BaO2 (Fm-3m) by RPA@r²SCAN (remark: doubtful: it includes the strain energy of another functional's geometry) => energy relative to the I4/mmm structure 816.0 meV/atom